formula & space group & functional & valence spin splitting [meV] & valence spin splitting coefficient α [eV Å] & conduction spin splitting [meV] & conduction spin splitting coefficient α [eV Å] \\
\hline
orthorhombic BaSrSn & Pnma, orthorhombic & r2SCAN+SOC & 0.00 & 0.00 & 0.00 & 0.00 \\
C10H14Cl4N4Zn & C2/c & r2SCAN+SOC & 0.00 & 0.00 & 0.00 & 0.00 \\